MgGeP2 (I-42d), element: Mg
functional: an NMR calculation (GIPAW in PBEsol, calibrated on measured shifts)
mean shift of ²⁵Mg: 74.5 ppm